Crystal  Space group  System  Functional  Theoretical minimum vertical band gap [eV]
Mg2ZnS3  P6_3/mcm  keeping the Mg2ZnSe3 lattice  HSEsol  2.942